DFT results

compound  system  theory  remark  E_a from an Arrhenius fit of the defect diffusivity over 100–400 °C, charge state +1 [eV]  lg(D_0 / cm² s⁻¹), charge state +1, Arrhenius fit over 100–400 °C
H_i in a-SnO₂  realization no. 4 of the 156-atom cell  HISS + transition-state theory with r2SCAN prefactors  a learned potential made the glass; the activation energy is too high, to judge by measurements on In-Ga-Zn oxides  1.14  -2.3
interstitial H in amorphous In-Hf oxide (In:Hf = 5:1)  155-atom sample no. 4  r2SCAN + transition-state theory  a learned potential made the glass; the activation energy is too high, to judge by measurements on In-Ga-Zn oxides  1.18  -1.4